Simulation summary

| compound | symmetry | system | theory | result |
|---|---|---|---|---|
| AlSc₂In | Cmcm | - | r2SCAN+rVV10+SOC | atomic volume 21 Å³ per atom |
| Sn6SiC | P3m1 | +0.75% biaxial strain in the (0001) plane | DFT-HSE06 | computed band-gap energy 0.0 eV |